vdW-DF-C09 run on orthorhombic Al12RhRu in Amm2, neutral Al vacancy (next to 9 Al, 1 Rh and 1 Ru), 28-atom supercell, elemental reference states (remark: doubtful: it includes the strain energy of another functional's geometry) finished: energy of formation = 0.62 eV
SOGGA run on CdZn3Te4 in P-4m2, neutral Cd-on-Te antisite (next to 4 Zn), 32-atom cell, from the pure elements (remark: doubtful: it includes the strain energy of another functional's geometry) finished: energy of formation = 3.26 eV
hybrid DFT (HSE06) run on tetragonal WZrO4 in I41/amd, neutral Ne interstitial defect, 24-atom supercell, elemental reference states (remark: doubtful: it includes the strain energy of another functional's geometry) finished: energy of formation = 3.85 eV
hybrid DFT (HSE06) run on CaRu2BGe2 in P4/mmm, neutral B vacancy, 24-atom cell, from the pure elements (remark: doubtful: it includes the strain energy of another functional's geometry) finished: energy of formation = -0.81 eV